compound & case & functional & remark & result \\
\hline
amorphous gallium-zinc oxide (1:2 Ga:Zn) & Zn atom (bonded to 4 O; 3.82 Å from the defect) at interstitial H (charge -1; as a hydroxyl; nearest metals Ga at 2.4 Å, Zn at 2.5 Å, Zn at 2.5 Å, Zn at 2.7 Å and Zn at 2.7 Å) & HSE06 on r2SCAN geometries & such values missed their lab check; a learned potential made the glass; metals trap two of the electrons, and in HSE06 such forms are almost never as stable as charge +1; includes a lasting rearrangement of the glass & quadrupole coupling C_Q of ⁶⁷Zn -17.0 MHz \\
amorphous In-Zn oxide (In:Zn = 1:5) & Zn atom (bonded to 4 O at 1.92 to 2.07 Å), defect-free, quenched sample 4 & r2SCAN with semicore states & such values missed their lab check; a learned potential made the glass & quadrupole coupling C_Q of ⁶⁷Zn 15.7 MHz \\
amorphous In-Zn oxide (In:Zn = 1:1) & Zn atom (bonded to 4 O at 1.91 to 2.03 Å), defect-free, quenched sample 5 & LAK on r2SCAN geometries & such values missed their lab check; a learned potential made the glass & quadrupole coupling C_Q of ⁶⁷Zn 16.1 MHz \\
a-In–Ga–Zn–O with cation ratio In:Ga:Zn = 2:3:1 & Zn atom (bonded to 4 O; 3.79 Å from the defect) at an O vacancy (charge 0; the missing O was bonded to 2 In and 2 Ga; nearest metals Ga at 1.7 Å, In at 1.9 Å, Ga at 2.6 Å, In at 2.7 Å and Ga at 3.6 Å) & HSE06 on r2SCAN geometries & such values missed their lab check; a learned potential made the glass & quadrupole coupling C_Q of ⁶⁷Zn 21.6 MHz \\
a-In–Ga–Zn–O with cation ratio In:Ga:Zn = 2:1:2 & Zn atom (bonded to 4 O; 3.11 Å from the defect) at interstitial H (charge -1; as a hydroxyl; nearest metals Zn at 2.5 Å, In at 2.7 Å, In at 2.8 Å, In at 3.0 Å and Zn at 3.1 Å) & LAK on r2SCAN geometries & such values missed their lab check; a learned potential made the glass; metals trap two of the electrons, and in HSE06 such forms are almost never as stable as charge +1; includes a lasting rearrangement of the glass & quadrupole coupling C_Q of ⁶⁷Zn -26.1 MHz \\
amorphous gallium-zinc oxide (1:5 Ga:Zn) & Zn atom (bonded to 4 O at 1.90 to 2.14 Å), undefected host, quenched structure no. 6 & r2SCAN with semicore states & such values missed their lab check; a learned potential made the glass & quadrupole coupling C_Q of ⁶⁷Zn 25.4 MHz \\
a-In–Ga–Zn–O with cation ratio In:Ga:Zn = 2:1:3 & Zn atom (bonded to 4 O; 3.30 Å from the defect) at an O vacancy holding one H (charge +1; as H on metal; the missing O was bonded to 1 In and 2 Zn; nearest metals Zn at 1.8 Å, In at 2.0 Å, Zn at 2.6 Å, Zn at 3.4 Å and Zn at 3.4 Å) & r2SCAN & such values missed their lab check; a learned potential made the glass & quadrupole coupling C_Q of ⁶⁷Zn -28.6 MHz; field-gradient asymmetry η 0.47 \\
amorphous indium-zinc oxide (1:3 In:Zn) & Zn atom (bonded to 4 O; 3.90 Å from the defect) (the lower in coupling of 2 such) at an O vacancy with one H 3.5 Å away (charge -1; as H on metal; the missing O was bonded to 1 In and 3 Zn; the metals nearest to the vacant site are Zn at 1.5 Å, Zn at 2.0 Å, Zn at 2.1 Å, In at 2.1 Å and In at 3.5 Å) & r2SCAN & such values missed their lab check; a learned potential made the glass; it may ionize in a larger cell; metals trap two of the electrons, and in HSE06 such forms are almost never as stable as charge +1; the sign means little, as η is near 1 & quadrupole coupling C_Q of ⁶⁷Zn -19.0 MHz; field-gradient asymmetry η 0.90 \\